HSE12 predicts that Sr2TaO4 (space group I4/mmm, No. 139) (at a pressure of 2 GPa) has a theoretical band-gap energy of 0.0 eV.